Calculated properties

Formula; System; Theory; Remark; Domain-wall migration barrier per unit area [mJ/m²]
(314̄0)-oriented 180° domain wall in BN with the wurtzite structure; kinked IDB*, kink spacing 3½ cells, migrating by kink motion, +2% biaxial strain perpendicular to the polar axis; DFT (PBEsol); "not checked against measurements; the path didn't fully converge"; 436.5